{"compound": "tetragonal Ga7N5P2", "space_group": "I-4m2, no. 119", "system": "uniaxial [001] strain of -2%", "method": "GGA-PBEsol", "computed band gap [eV]": 0.00}
{"compound": "monoclinic Bi2Ba2O7", "space_group": "C2/m, no. 12", "system": "-1.2% biaxial strain parallel to (010)", "method": "GGA-PBEsol", "volume [Å³ per atom]": 21.2}
{"compound": "PtAuPb2", "space_group": "P-3m1", "method": "rMS-RPBEl", "computed band gap [eV]": 0.00}
{"compound": "rhombohedral PbAu3Mg4", "space_group": "R-3m, no. 166", "method": "r²SCAN", "bulk modulus [GPa]": 70}
{"compound": "In2Ga2BSb5", "space_group": "R3m", "method": "r²SCAN", "volume [Å³ per atom]": 29.3}
{"compound": "WMoCo6", "space_group": "P-6m2", "method": "MACE-MPA-0 (machine-learned potential)", "shear modulus (Hill average) [GPa]": 135.3, "Young's modulus (Hill average) [GPa]": 346.0, "elastic constant C11 [GPa]": 458.9, "elastic constant C12 [GPa]": 153.7, "elastic constant C13 [GPa]": 155.8, "elastic constant C33 [GPa]": 497.1}
{"compound": "monoclinic Ti3PbO7", "space_group": "P2_1/m, no. 11", "system": "uniaxial [010] strain of +1.5%", "method": "HSE", "computed smallest direct gap [eV]": 3.640}
{"compound": "rhombohedral Bi3AsS2Te4", "space_group": "R3m, no. 160", "method": "PBEsol+D3(BJ)", "remark": "doubtful: it includes the strain energy of another functional's geometry", "formation energy [eV per atom]": -0.24}
{"compound": "Pd5Ga", "space_group": "Pmmn", "method": "BLYP", "remark": "doubtful: it includes the strain energy of another functional's geometry", "formation energy [eV per atom]": -0.21}
{"compound": "AlGaN2", "space_group": "P3m1", "method": "AM05", "volume [Å³ per atom]": 11.0}
{"compound": "tetragonal Fe2CaSi2", "space_group": "I4/mmm, no. 139", "system": "uniaxial [001] strain of -1%", "method": "SOGGA11", "density of states within about 0.2 eV of the Fermi level [states/eV per atom]": 1.013, "spin polarisation near the Fermi level [%]": -31.97, "largest spin moment on one atom [μB]": 0.509, "magnetocrystalline anisotropy (positive for an easy axis) [meV/atom]": 0.003, "magnetocrystalline anisotropy per volume (positive for an easy axis) [MJ/m³]": 0.025, "orbital moment of the most magnetic element [μB]": 0.013}
{"compound": "Ti6PtIn", "space_group": "Pm-3", "method": "rev-vdW-DF2", "computed band gap [eV]": 0.00}